Computed values

1. MnGa2Si3 [C2/m]: r2SCAN meta-GGA formation energy per atom 0.0 eV/atom
2. Sc2Nb3VN6 [P63/mcm]: DFT (PBEsol) volume 10 Å^3/atom
3. YBi₂SbTe₆ [#11]: r2SCAN+rVV10 total magnetic moment per atom 0.0 Bohr magnetons per atom
4. Nb₂PdSn₂ [#57]: r2SCAN meta-GGA total magnetic moment per atom 0.0 Bohr magnetons per atom
5. TiTaNb3Te2Se6 [P63/mmc]: DFT (PBEsol) bulk elastic modulus 81 GPa
6. CuFeRu₂O₆ [#12]: r2SCAN+U volume 11 Å^3/atom
7. BaSnSb₂S₆ [#11]: r2SCAN meta-GGA formation energy per atom -0.8 eV/atom
8. cristobalite-type boron arsenate: derived from diffusion Monte Carlo on cohesion (with LDA's fixed nodes) and from the RPA on formation and cohesion (on r2SCAN's orbitals) RPA underestimation of the cohesive energy 0.32 eV/atom